LDA predicts that Ga$_2$BAsSb$_2$ (Imm2, no. 44) has a mean atomic volume of 22.2 Å^3/atom. HSE06@PBE gives an isolated sheet of ordered InTe$_{0.5}$Se$_{0.5}$ (Cm, no. 8) (1-layer) a theoretical VBM–CBM gap of 2.09 eV. GGA-PBE gives the (10-10) surface of ZrSiC2 (P63mc) (5.9 Å film) a surface energy per unit area of 1.36 J m⁻². GGA-PBE predicts that Li$_7$Sn$_2$ (Cmmm, no. 65) has a density of states within about 0.4 eV of the Fermi energy of 0.177 states/eV per atom. GGA-PBE predicts that Li$_2$Ag (R3m, no. 160) has a softest optical mode frequency at q = 0 (negative if unstable) of 123.6 cm^-1. GGA-PBE predicts that a CoNi$_2$Al$_2$(010) slab (Imm2, no. 44) (5.3 Å slab) has a surface energy per unit area of 1.97 J m⁻². GGA-PBE predicts that the (001) surface of MnP-type ZrTe (Pnma) (14.1 Å film) has a density of states within about 0.2 eV of the Fermi energy of 0.810 states/eV per atom. PBE+D3 gives a neutral vacant P site (Va$_\text{P}$) (site 2 of 3) in Al$_6$P$_5$As (Pmm2, no. 25) (periodic cell with 24 atoms) (remark: doubtful: the moment doesn't fit the electron count, so bands are partly filled on this k-mesh) a net μ$_{spin}$ per cell of 0.889 Bohr magnetons and a maximum spin magnetic moment on a single atom of 0.289 Bohr magnetons. r²SCAN gives Ag substituting for Au in LaAu (Cmcm) (under -0.5% of biaxial strain in the (001) plane, 1 in 12) an energy of substitution of 1.28 eV. GGA-PBEsol predicts that Sb incorporated on the S sublattice (Sb$_\text{S}$) in ordered ZnS$_{0.5}$Se$_{0.5}$ (R3m, no. 160) (1/7 substitution) has an energy of substitution of 2.85 eV. Measurements on Au2P3 (C2/m) find a formation enthalpy of -23.3 kcal/mol (298 K). LAK predicts that Au2P3 (C2/m) (remark: doubtful: it includes the strain energy of another functional's geometry) has a formation energy per atom of -0.15 eV per atom. GGA-PBE gives ordered In$_{0.4}$Ga$_{0.4}$Al$_{0.2}$P (R3m, no. 160) a formation energy per atom of -0.36 eV per atom. SevenNet-0 (machine-learned potential) predicts that a neutral vacant Zn site (Va$_\text{Zn}$) (site 3 of 3) in MgZn$_5$O$_6$ (R3, no. 146) (24-atom supercell, referenced to the pure elements) has an energy of formation of 5.49 eV. GGA-PBEsol predicts that a θ-Al$_2$Cu(101) slab (3.8 Å slab) has an E$_{vac}$ − E$_F$ of 4.54 eV. GGA-PBEsol gives an ordered Sr$_{0.5}$Ca$_{0.5}$H$_2$(010) slab (Pmc2$_1$, no. 26) (20.8 Å slab) a slab thickness d between the centres of the outermost atoms of 19.34 Å and a minimum interatomic distance of 2.232 Å. GGA-PBE gives the (11-20) surface of In2NSb (R3m) (7.8 Å film) a theoretical VBM–CBM gap of 0.00 eV. GGA-PBEsol gives the (010) facet of digold trioxide (Au$_2$O$_3$) (Fdd2, no. 43) (9.6 Å slab) a surface energy per unit area of 1.32 J m⁻². GGA-PBE gives a neutral Cu interstitial (Cu$_\text{i}$) in ordered Ge$_{0.75}$Si$_{0.25}$ (P3m1, no. 156) (periodic cell with 36 atoms) a maximum displacement of a host atom from its unrelaxed position of 0.032 Å. SevenNet-l3i5 (machine-learned potential) gives In incorporated on the Bi sublattice (In$_\text{Bi}$) in a sheet of BiSbTe$_3$ (1/4 substitution) an energy of substitution of -0.09 eV. GGA-PBEsol predicts that a ferroelectric lithium metatantalate(11-20) slab (R3c, no. 161) (7.7 Å slab) has a surface energy per unit area of 1.46 J m⁻². LDA predicts that neutral Se on the S site (Se$_\text{S}$) in ordered CdS$_{0.5}$Se$_{0.5}$ (R-3m, no. 166) (28-atom supercell, referenced to the pure elements) (remark: doubtful: it includes the strain energy of another functional's geometry) has an energy of formation of 0.17 eV. LDA predicts that a BaAu$_2$(11-20) slab (P6/mmm, no. 191) (9.6 Å slab) has a theoretical VBM–CBM gap of 0.00 eV. GGA-PBE predicts that Li5Al4 (P-3m1) has a bulk elastic modulus of 42 GPa. GGA-PBEsol gives Co incorporated on the Ni sublattice (Co$_\text{Ni}$) (site 1 of 2) in ordered NiGe$_{0.5}$Si$_{0.5}$ (P2$_1$/m, no. 11) (25% Co doping) a density of states within about 0.4 eV of the Fermi energy of 0.311 states/eV per atom. r²SCAN gives ordered W$_{0.5}$Mo$_{0.5}$S$_{1.75}$Se$_{0.25}$ (Cm, no. 8) a theoretical maximum gap around the Fermi energy of 0.904 eV and a theoretical electronic gap between occupied and empty levels of 0.904 eV. PET-OMat-S (machine-learned potential) predicts that HgSc3NaSb2As2 (Cmm2) has a mean atomic volume of 30.5 Å^3/atom. PBE+D3(BJ) gives a sheet of HfPtS4 (P2/m) (1 layer) a formation energy per atom of -0.89 eV per atom. LDA predicts that a Li$_2$BiNbO$_6$(11-20) slab (R-3, no. 148) (7.7 Å slab) has a mean NN distance of 1.916 Å, a slab thickness d between the centres of the outermost atoms of 6.957 Å and a minimum interatomic distance of 1.766 Å. r²SCAN gives the (001) facet of clinocervantite (antimony(III,V) oxide) (6.5 Å slab) a mean NN distance of 1.992 Å, a slab thickness d between the centres of the outermost atoms of 5.596 Å and a minimum interatomic distance of 1.945 Å. GGA-PBE gives the (100) surface of MnP-type IrSi (Pnma) (8.4 Å film) a mean NN distance of 2.387 Å, a slab thickness d between the centres of the outermost atoms of 7.290 Å and a minimum interatomic distance of 2.356 Å. LDA predicts that an isolated sheet of HfSn$_3$S$_8$ (P-3m1, no. 164) (2-layer) has an ionization energy of 6.89 eV. GGA-PBEsol predicts that a Fe$_2$CoNi(100) slab (I-4m2, no. 119) (6.9 Å slab) has a magnetic moment of 1.95 μB per atom.